Simulation summary

We ran vdW-DF2 on Ni<sub>6</sub>Ga<sub>4</sub>AlSn [I4/mmm, tetragonal] (remark: doubtful: it includes the strain energy of another functional's geometry) and found that its E<sub>form</sub> is 0.02 eV/atom.

When YCuSTe [R-3m, rhombohedral] is calculated with HSE06, the lattice parameter a is 4.409 Å, the c-axis length is 33.91 Å, the density ρ is 5.448 g/cm^3 and the avg. NN distance r<sub>NN</sub> is 2.658 Å.

We ran HISS on NaScO<sub>2</sub> [R-3m, rhombohedral] (under 12 GPa pressure) and found that its average DOS within approximately ±0.2 eV of the Fermi level is 0.386 states/eV per atom and its ⟨v<sub>F</sub>⟩ is 1.805 10⁵ m/s.

We ran HSE06 on Zr2Nb2CN3 [Cmmm] and found that its calculated band gap is 0.00 eV.

When tolovkite (IrSbS) is calculated with WC, the calculated band gap is 1.42 eV.

When PbB<sub>2</sub>Se<sub>3</sub>S [C2, monoclinic] is calculated with LDA, the mean atomic volume is 20.2 Å³/atom.

When Ga2Al2BSb5 [R3m] is calculated with r²SCAN, the average DOS within approximately ±0.2 eV of the Fermi level is 0.030 states/eV per atom.

We ran BLYP+D3(BJ) on In2Al3As5 [Imm2] and found that its calculated smallest direct gap is 1.052 eV.